Simulation summary

We ran Tersoff (force field) on tetragonal ordered Si0.25Ge0.75 (No. 115) and found that its cell volume per atom is 22 Å³ per atom.